{"compound": "Ti₆PtZn", "space_group": "Pm3̄", "method": "r2SCAN", "mean atomic spin moment of titanium including its induced spin density [Bohr magnetons]": 0.50}
{"compound": "FrNiP", "space_group": "P1̄", "method": "HSE06", "bandgap calculated with spin–orbit coupling (SOC) [eV]": 0.00}
{"compound": "SrPtZnGa", "space_group": "R3m", "method": "r2SCAN", "absorptive part of the interband relative permittivity at 3 eV": 3.2, "absorptive part of the interband relative permittivity at 5 eV": 4.7}
{"compound": "KTl₂PuF₆", "space_group": "P1̄", "method": "r²SCAN+U", "electric field gradient (EFG) Vzz at potassium nuclei [×10²¹ V/m²]": -1.41, "ηQ(K)": 0.81, "magnitude of CQ(K) [MHz]": 2.06, "highest-frequency K NQR line [MHz]": 1.14, "electric field gradient (EFG) Vzz at thallium nuclei [×10²¹ V/m²]": 4.55, "ηQ(Tl)": 0.81}